DFT results

When a neutral Br vacancy in BaClBr (space group Pnma) (24-atom cell) is calculated with DFT-r2SCAN, the total spin magnetic moment of the cell is 1 μ_B and the maximum local spin moment is 0.044 μ_B.
We ran MS1 on a neutral vacancy on the aluminum sublattice in YSc3Al2N6 (space group P2/m) (24-atom supercell) and found that its total spin magnetic moment of the cell is 2.956 μ_B and its maximum local spin moment is 0.429 μ_B.
When a substitutional germanium impurity at the gallium site (site 1 of 2) in FeIr4ZnGa2 (space group P4/mmm) (1 out of 8) is calculated with DFT-r2SCAN, the total spin magnetic moment of the cell is 18.14 μ_B and the maximum local spin moment is 3.445 μ_B.
We ran rVV10 on a substitutional iron impurity at the germanium site in orthorhombic CuGeO3 (1 out of 6) (remark: not the ground state) and found that its total spin magnetic moment of the cell is 6 μ_B and its maximum local spin moment is 2.986 μ_B.
When a neutral S vacancy (site 2 of 3) in a sheet of V2Sn2S3Se5 (36-atom cell) is calculated with DFT-r2SCAN, the total spin magnetic moment of the cell is 8 μ_B and the maximum local spin moment is 1.575 μ_B.
When Na substituting for Sr in SrO2 (space group Cmcm) (1 in 16) is calculated with DFT-r2SCAN, the total spin magnetic moment of the cell is 1 μ_B and the maximum local spin moment is 0.179 μ_B.
We ran DFT-PBEsol on a substitutional nitrogen impurity at the oxygen site (site 2 of 8) in ivsite (Na3HS2O8) (1 out of 32) and found that its total spin magnetic moment of the cell is 1 μ_B and its maximum local spin moment is 0.271 μ_B.
When a substitutional iodine impurity at the selenium site (site 2 of 7) in ordered VPtS0.5Se3.5 (space group Pm) (1 out of 14) is calculated with HSE06+D3(BJ), the total spin magnetic moment of the cell is 5 μ_B and the maximum local spin moment is 1.581 μ_B.
We ran r2SCAN+rVV10 on a substitutional niobium impurity at the silicon site in CuSiO3 (space group Pmma) (doped with 12.5% niobium) (remark: not the ground state) and found that its total spin magnetic moment of the cell is 7 μ_B and its maximum local spin moment is 0.684 μ_B.
When Cu substituting for Zn (site 1 of 2) in CdHgZnSe3 (space group P3m1) (1 in 6) is calculated with DFT-r2SCAN, the total spin magnetic moment of the cell is 0.990 μ_B and the maximum local spin moment is 0.279 μ_B.
We ran PBEsol+U on a neutral sulfur self-interstitial in RbFeS2O8 (space group P-3) (36-atom supercell) (remark: not the ground state) and found that its total spin magnetic moment of the cell is 15 μ_B and its maximum local spin moment is 4.277 μ_B.
We ran Hartree-Fock on a substitutional iron impurity at the indium site in delafossite CuInO2 (space group R-3m) (1 out of 7) and found that its total spin magnetic moment of the cell is 5 μ_B and its maximum local spin moment is 4.649 μ_B.
We ran r2SCAN+D3(BJ)-ATM on a substitutional nitrogen impurity at the oxygen site (1-fold site) in ordered Sr0.5Ca0.5SO4 (space group P-3m1) (1 out of 24) and found that its total spin magnetic moment of the cell is 1 μ_B and its maximum local spin moment is 0.508 μ_B.
We ran DFT (LDA) on Mg substituting for P (site 2 of 5) in BeP2 (space group C2/c) (1 in 32) (remark: doubtful) and found that its total spin magnetic moment of the cell is 0.332 μ_B and its maximum local spin moment is 0.018 μ_B.
When a substitutional iridium impurity at the calcium site in monoclinic CaGe2O5 (1 out of 4) is calculated with DFT-r2SCAN, the total spin magnetic moment of the cell is 1 μ_B and the maximum local spin moment is 0.596 μ_B.
When a neutral vacancy on the indium sublattice (site 2 of 3) in ordered In0.375Ga0.625P0.75As0.25 (space group R3m) (48-atom supercell) is calculated with DFT (LDA) (remark: doubtful), the total spin magnetic moment of the cell is 1 μ_B.